Computed values

InZrSc₂ (P4/mmm) by DFT (PBEsol) -> volume 22.3 Å³ per atom